Computed values

r2SCAN meta-GGA predicts that monoclinic Ga3Ir2Sr2 [#12] has a bare plasma frequency ωpl of 3.17 eV, a √⟨v_F²⟩ of 4.46 ×10⁵ m/s, a resistivity–mean free path product (ρλ) of 23.5 ×10⁻¹⁶ Ω m², a minimum plasma frequency of 2.46 eV, a max. plasma freq. of 3.90 eV and a resistivity × MFP along the best axis of 16.9 ×10⁻¹⁶ Ω m².

r2SCAN meta-GGA predicts that Mg2Ag2Au3 [C2/m] has a bare plasma frequency ωpl of 7.00 eV, a √⟨v_F²⟩ of 11.5 ×10⁵ m/s, a resistivity–mean free path product (ρλ) of 11.9 ×10⁻¹⁶ Ω m², a minimum plasma frequency of 6.63 eV, a max. plasma freq. of 7.52 eV and a resistivity × MFP along the best axis of 10.5 ×10⁻¹⁶ Ω m².